Computed values

r²SCAN shifted to the HSE06 gap gives monoclinic Li3 Mg2 S6 Sb1 (C2/m) a refractive index at long wavelengths of 2.42, an electronic permittivity of 5.84, a refractive index at 589 nm of 2.68, a birefringence at long wavelengths of 0.057, a birefringence at 589 nm of 0.117 and an onset of direct absorption at 1 per μm of 2.27 eV.
r²SCAN+U+rVV10 shifted to the HSE06 gap gives K3Mn2Cl7 (I4/mmm) a refractive index at long wavelengths of 1.69, an electronic permittivity of 2.84, a refractive index at 589 nm of 1.71, a birefringence at long wavelengths of 0.005, a birefringence at 589 nm of 0.006 and a Abbe number of 40.
r²SCAN shifted to the HSE06 gap+SOC predicts that PbTh(AsO4)2 (C2/m) has a refractive index at long wavelengths of 1.85, an electronic permittivity of 3.42, a refractive index at 589 nm of 1.89, a birefringence at long wavelengths of 0.086, a birefringence at 589 nm of 0.092 and a Abbe number of 34.
r²SCAN+U shifted to the HSE06 gap gives Magnéli phase Ti5O9 a refractive index at long wavelengths of 2.68, an electronic permittivity of 7.18, a refractive index at 589 nm of 1.78, a birefringence at long wavelengths of 0.552, a birefringence at 589 nm of 1.390 and an onset of direct absorption at 1 per μm of 1.35 eV.
r²SCAN+rVV10 shifted to the HSE06 gap gives trigonal Bi2 Cs3 K2 Rb1 (P3m1) a refractive index at long wavelengths of 2.73, an electronic permittivity of 7.46, a refractive index at 589 nm of 1.76, a birefringence at long wavelengths of 0.105, a birefringence at 589 nm of 0.902 and an onset of direct absorption at 1 per μm of 0.82 eV.
r²SCAN+rVV10 shifted to the HSE06 gap predicts that LiNpBr4 (Imma) has a refractive index at long wavelengths of 1.84, an electronic permittivity of 3.37, a refractive index at 589 nm of 1.88, a birefringence at long wavelengths of 0.078, a birefringence at 589 nm of 0.095 and a Abbe number of 28.
r²SCAN+rVV10 shifted to the HSE06 gap gives RhTeCl (C2/m) a refractive index at long wavelengths of 3.14, an electronic permittivity of 9.88, a refractive index at 589 nm of 3.97, a birefringence at long wavelengths of 0.542, a birefringence at 589 nm of 1.080 and an onset of direct absorption at 1 per μm of 1.84 eV.
r²SCAN+rVV10 shifted to the HSE06 gap predicts that triclinic C4H9NaO7 (P-1) has a refractive index at long wavelengths of 1.58, an electronic permittivity of 2.49, a refractive index at 589 nm of 1.60, a birefringence at long wavelengths of 0.320, a birefringence at 589 nm of 0.359 and a Abbe number of 31.
r²SCAN shifted to the HSE06 gap+SOC predicts that cubic Br3 Cs1 Yb1 (Pm-3m) has a refractive index at long wavelengths of 1.78, an electronic permittivity of 3.15, a refractive index at 589 nm of 1.85, an onset of direct absorption at 1 per μm of 2.68 eV, a calculated onset above band gap of 0.22 eV and an onset of direct absorption at 10 per μm of 4.27 eV.
r²SCAN+rVV10 shifted to the HSE06 gap predicts that rhombohedral Pm3 Rb3 Se8 Th1 (R-3m) has a refractive index at long wavelengths of 2.26, an electronic permittivity of 5.12, a refractive index at 589 nm of 2.42, a birefringence at long wavelengths of 0.161, a birefringence at 589 nm of 0.223 and an onset of direct absorption at 1 per μm of 3.13 eV.
r²SCAN+U shifted to the HSE06 gap predicts that orthorhombic perovskite NaUO3 has a refractive index at long wavelengths of 2.01, an electronic permittivity of 4.04, a refractive index at 589 nm of 2.06, a birefringence at long wavelengths of 0.003, a birefringence at 589 nm of 0.004 and a Abbe number of 29.
r²SCAN shifted to the HSE06 gap gives SrRh2(P2O7)2 (P-1) a refractive index at long wavelengths of 1.83, an electronic permittivity of 3.34, a refractive index at 589 nm of 1.86, a birefringence at long wavelengths of 0.072, a birefringence at 589 nm of 0.089 and a Abbe number of 29.
r²SCAN+U shifted to the HSE06 gap gives orthorhombic Ca1 Ni1 O4 Pt1 (Imma) a refractive index at long wavelengths of 2.17, an electronic permittivity of 4.70, a refractive index at 589 nm of 2.24, a birefringence at long wavelengths of 0.177, a birefringence at 589 nm of 0.200 and an onset of direct absorption at 1 per μm of 3.21 eV.
r²SCAN+rVV10 shifted to the HSE06 gap predicts that TaNb3Se8 (Pm) has a refractive index at long wavelengths of 4.35, an electronic permittivity of 19.0, a refractive index at 589 nm of 3.08, a birefringence at long wavelengths of 1.277, a birefringence at 589 nm of 0.588 and an onset of direct absorption at 1 per μm of 0.70 eV.
r²SCAN+rVV10 shifted to the HSE06 gap predicts that monoclinic C11H13CuNO6 (P2_1) has a refractive index at long wavelengths of 1.65, an electronic permittivity of 2.73, a refractive index at 589 nm of 1.68, a birefringence at long wavelengths of 0.104, a birefringence at 589 nm of 0.113 and a Abbe number of 37.
r²SCAN shifted to the HSE06 gap gives triclinic Cu1 Gd1 O8 W2 (P-1) a refractive index at long wavelengths of 2.24, an electronic permittivity of 5.01, a refractive index at 589 nm of 2.36, a birefringence at long wavelengths of 0.177, a birefringence at 589 nm of 0.254 and a Abbe number of 9.9.